Calculated properties

gaseous PO(OH)2, name: dihydroxooxophosphorus by binary-encounter-Bethe (BEB) theory on G0W0 levels//ωB97X-D3(BJ) (remark: not checked against measurements) -> total cross section for ionization by electron impact at 10 eV 0.0159 Å², total cross section for ionization by electron impact at 12 eV 0.130 Å², total cross section for ionization by electron impact at 15 eV 0.687 Å², total cross section for ionization by electron impact at 20 eV 2.19 Å², total cross section for ionization by electron impact at 30 eV 4.73 Å², total cross section for ionization by electron impact at 50 eV 7.23 Å²
vacant O site near the interface of SiO2 on 4H-SiC (0001) and (000-1), 0.4 Å into the amorphous SiO2 from interface 2, the C face, (000-1), of 4H-SiC against SiO2, total charge 0, reaction: Si-C + NH3 → Si-NH2 + H-C by r²SCAN (remark: one path at one site in one model; the top is that of another move than the named bonds'; a higher saddle may be missing; an end point may not be fully relaxed; only H's modes are counted, with one too many at the saddle; not checked against measurements) -> ΔE_ZPE‡ (forward, H) 0.001 eV, zero-point correction to the forward migration or reaction barrier for ²H 0.000 eV, ΔE_ZPE,rev (H) 0.031 eV, zero-point energy correction to the reverse barrier for deuterium 0.022 eV, ΔZPE of reaction for H -0.031 eV, ΔE_ZPE (reaction, D) -0.022 eV
Mg on Hf's site near the interface of monoclinic HfO2(001) on amorphous SiO2, 1.2 Å into the monoclinic HfO2 from interface 2, at a site bonded to 7 O by HISS (remark: one site in one model; involves a charge at which the stack's own anions bond to each other; the same calculation in HSE06 missed its lab check) -> E(+2/0) − E_v, m-HfO2 1.92 eV, E(0/-1) − E_v, m-HfO2 2.27 eV
monoclinic hafnium dioxide, Y-for-Hf substitution neighboring a Cu interstitial, defect charge +1, electron spin 1/2, point symmetry ~C1 by PBEsol on HSE06 geometries -> sum of Cu atomic spin populations 0.51 electrons, sum of Hf atomic spin populations 0.00 electrons, sum of O atomic spin populations 0.50 electrons, sum of Y atomic spin populations 0.00 electrons
elemental silicon-I, substitutional Bi neighboring substitutional Se, ground-state structure at each charge state q by HSE06 -> relaxation volume of the defect with charge 0 17.2 Å³, strain derivative of the formation energy in charge state 0 under tensile biaxial strain in the (001) plane -132 meV/%, strain derivative of the defect formation energy for uniaxial stress along [110] (tensile strain positive), charge state 0, minimum over defect orientations -86 meV/%, strain derivative of the defect formation energy for uniaxial stress along [110] (tensile strain positive), charge state 0, maximum over defect orientations -38 meV/%
melt-quenched amorphous InGaZnO4 (quench rate 3 K/ps), O atom (of those within 4 Å) whose 1s level changes most at an O vacancy (charge +2) by LAK with a full core hole on r2SCAN geometries (remark: such values missed their lab check; a learned potential made the glass; some sites aren't minima in HSE06; some sites include a lasting rearrangement of the glass) -> mean O K-edge absorption onset over 38 sites (cross-section threshold 0.25 Mb, 1 eV broadening, calibrated to the measured ZnO peak) 531.66 eV, lowest site-resolved O K-edge NEXAFS onset (38 sites, threshold of 0.25 Mb, spectra broadened by 1 eV and calibrated to the experimental peak of ZnO) 529.90 eV, O K-edge onset (σ = 0.25 Mb, 1 eV broadening, calibrated to expt. ZnO peak, max. of 38 sites) 532.57 eV, 1σ dispersion in the onset position of the oxygen K absorption edge over 38 sites 0.60 eV, O K-edge XANES onset at 0.25 Mb (mean of the 4 sites with 2 In and 2 Ga nearest neighbours, broadened by 1 eV, energy scale aligned to the measured ZnO peak) 532.23 eV, mean O K-edge absorption onset over the 5 sites bonded to 2 In, 1 Ga and 1 Zn (cross-section threshold 0.25 Mb, 1 eV broadening, calibrated to the measured ZnO peak) 531.88 eV
diffusion of In along the coincidence interface between Cu(111) and N-terminated TiN(111), 4:3 coincidence cell, rotation angle 30°, TiN strained by -2.4% and -2.4% by r²SCAN (remark: this method missed its lab check; an idealized interface) -> activation energy for diffusion along [-101] (including any defect formation energy) 0.87 eV, activation energy for diffusion along [1-21] (including any defect formation energy) 0.87 eV, activation energy in the easiest direction minus the bulk value -0.83 eV, ΔQ + E_seg for the direction of lowest activation energy, with ΔQ = Q_gb − Q_bulk -0.86 eV
B-niobia [C2/c], Ni interstitial by r2SCAN with HSE06 band edges (remark: a lower state may be missing; a charge may not be stable) -> zero-phonon transition energy for electron capture by the q = +3 defect 2.54 eV, E_rel (e⁻ capture at q = +3) 0.94 eV, mean phonon energy E_ph for capture of an electron by the +3 charge state 72 meV, lower bound to the Huang-Rhys S factor for electron capture at a centre in charge state +3 13.0, classical barrier for nonradiative electron capture in the +3 charge state 0.69 eV, luminescence band width at 300 K for capture of an electron by the defect with charge +3 0.65 eV
reactant complex of the gas-phase reaction MoH2Cp2 + Si(OCH3)(OSiH3)3 → MoH2(CH3O)Cp + Si(OSiH3)3(cyclo[CHCHCHCHCH]), singlet; second reactant: a molecular model of a methoxy group; surface modeled: silica by ωB97M-V//ωB97X-D3(BJ) (remark: not checked against measurements) -> enthalpy at 298 K with respect to the infinitely separated reactants -32.5 kJ/mol
Al-terminated NiAl(100) surface with one Al atom at 5.7 Å depth replaced by Hf by r2SCAN+rVV10 on rescaled rev-vdW-DF2 geometries (remark: the same calculation in rev-vdW-DF2 missed its lab check on pure metals; the clean slab may be magnetic) -> reaction energy ΔE for host + Hf(s) → Hf-substituted host + Al(s) 1.05 eV
amorphous In-Ga-O with In:Ga = 2:1, O atom (bonded to 2 In and 1 Ga at 1.84 to 2.11 Å), defect-free, melt-quenched sample 8 by LAK on r2SCAN geometries (remark: such values missed their lab check; a learned potential made the glass) -> ¹⁷O C_Q 4.40 MHz
quartz (silicon(IV) oxide) [P3_221], S-for-O substitution neighboring a H interstitial, charge 0, spin 1/2, about C1 symmetry, nucleus: O with 2 Si at 1.61 Å, 2.57 Å from the atom with the most spin by DD-PBE0 on HSE06 geometries (remark: this charge is never the stable one) -> a_iso(¹⁷O) -7.61 MHz, A_dip(¹⁷O) (A∥ = A_iso + 2A_dip) -3.21 MHz, ¹⁷O quadrupolar coupling constant C_Q -5.65 MHz, site spin magnetisation (Voronoi-cell integration) 0.017 electrons
rutile tin(IV) oxide [P4_2/mnm], In-for-Sn substitution neighboring a Nb-for-Sn substitution, +1 charge state, S = 1/2, symmetry close to Cs by PBEsol on HSE06 geometries -> sum of In atomic spin populations 0.00 electrons, sum of Nb atomic spin populations 0.00 electrons, sum of O atomic spin populations 1.03 electrons, sum of Sn atomic spin populations -0.03 electrons
amorphous In-Zn-O with In:Zn = 5:1, O atom (bonded to 3 In and 1 Zn; 2.88 Å from the defect) at interstitial H (charge -1; as H on metal; nearest metals Zn at 1.7 Å, In at 2.0 Å, Zn at 2.5 Å, Zn at 3.2 Å and In at 3.3 Å) by r²SCAN (remark: not checked against measurements; a learned potential made the glass; usually not the lowest form at this charge; without the cell's charged background, about 0.2 eV higher per unit of positive charge; with the core hole its sign may differ) -> initial-state O 1s core-level binding energy shift relative to the O average in the defect-free film -0.09 eV, O 1s BE shift (initial state only, same atom, defective minus pristine) -0.12 eV
aqueous cleavage of the Si-Si bond of SiF2-Si on an edge of a ten-atom cage cut from silicon and capped with H, as on a (100) face (a cluster model of silicon) by acid hydrolysis with H3O⁺, associative pathway, 3 additional explicit waters, etchant concentration 1 mol/L by LC-ωPBE-D3(BJ)/SMD//B3LYP-D4 (remark: this method missed its lab check; in ωB97M-V/SMD it lies below a neighboring minimum, so is no barrier from that side; probably too high, as the hydronium must stay beside the bond) -> ΔG(separated reactants → TS2) at 25 °C (H transfer) 75.8 kJ/mol, relative Gibbs energy of TS4 (hydrogen transfer, 25 °C, separated reactants taken as zero) 131.3 kJ/mol
cleavage of the Si-N bond in SiH3-NHSiH3 (a model cluster for hydrogen-rich silicon nitride or polysilazane) by aqueous H3PO4, associative pathway, 3 additional explicit waters, etchant concentration 1 mol/L by ωB97M-V/C-PCM//B3LYP-D4 (remark: this method missed its lab check; rough, as its top isn't a saddle; ωB97M-V's Si-N barriers are far below those from measured etch rates) -> Gibbs free energy barrier at 25 °C (largest rise from the reactants or any preceding minimum) 58.1 kJ/mol, log10 of the pseudo-first-order Eyring rate constant per bond in s⁻¹ at 25 °C and 1 mol/L etchant 2.6